DFT results

ordered Zr0.25Ti0.75O2 in Cm (+3% axial strain in the [100] direction) was studied in DFT-PBEsol, where its longest distance from O to its first shell of neighbours equals 2.188 Å and its mean transverse strain equals -1.061 %.
Within DFT-PBE, MgCdZnO3 in Imm2 (+1.5% axial strain in the [100] direction) is found to have a longest distance from O to its first shell of neighbours of 2.223 Å and a mean transverse strain of -0.543 %.
kyanite (Al2SiO5) (+2% axial strain in the [001] direction) was studied in DFT-PBE, where its longest distance from O to its first shell of neighbours equals 2.021 Å and its mean transverse strain equals -0.471 %.
Ge3SiO8 in Cmmm was studied in DFT-PBE, where its longest distance from O to its first shell of neighbours equals 1.951 Å.